{"formula": "Mn diffusion along the Σ11 (332)[1-10] symmetric tilt grain boundary in fcc Cu", "xc": "PBEsol", "remark": "the same calculation in r2SCAN missed its lab check; may depend on the cell's width", "activation energy in the easiest direction minus the bulk value [eV]": -0.68, "ΔQ + E_seg for the direction of lowest activation energy, with ΔQ = Qgb − Q_bulk [eV]": -0.83}
{"formula": "Si diffusion along the Σ19 (116)[1-10] symmetric tilt grain boundary in bcc W", "xc": "r2SCAN", "remark": "this method missed its lab check; may depend on the cell's width", "activation energy in the easiest direction minus the bulk value [eV]": -3.62, "ΔQ + E_seg for the direction of lowest activation energy, with ΔQ = Qgb − Q_bulk [eV]": -5.88}
{"formula": "Re migration along the Σ5 (210)[001] symmetric tilt grain boundary in fcc Rh", "xc": "r2SCAN", "remark": "this method missed its lab check; not relaxed in its magnetic state", "activation energy in the easiest direction minus the bulk value [eV]": -2.18, "ΔQ + E_seg for the direction of lowest activation energy, with ΔQ = Qgb − Q_bulk [eV]": -2.29}
{"formula": "Re diffusion along the Σ9 (221)[1-10] symmetric tilt grain boundary in fcc Ir", "xc": "RPBE", "remark": "the same calculation in r2SCAN missed its lab check; not relaxed in its magnetic state", "activation energy in the easiest direction minus the bulk value [eV]": -1.54, "ΔQ + E_seg for the direction of lowest activation energy, with ΔQ = Qgb − Q_bulk [eV]": -1.67}
{"formula": "Ru diffusion along the coincidence interface of Mo(110) with Ti-terminated TiN(111)", "case": "matched at 14:13 surface cells, rotated by 0.8°, TiN strained by 0.2% and -2.7%", "xc": "RPBE", "remark": "the same calculation in r2SCAN missed its lab check; an idealized interface; may depend on the cell's width", "activation energy in the easiest direction minus the bulk value [eV]": 0.11, "ΔQ + E_seg for the direction of lowest activation energy, with ΔQ = Qgb − Q_bulk [eV]": -0.48}
{"formula": "Ta diffusion along the (21-31) twin boundary in hcp Ru", "xc": "r2SCAN", "remark": "this method missed its lab check; may depend on the cell's width", "activation energy in the easiest direction minus the bulk value [eV]": -1.80, "ΔQ + E_seg for the direction of lowest activation energy, with ΔQ = Qgb − Q_bulk [eV]": -2.38}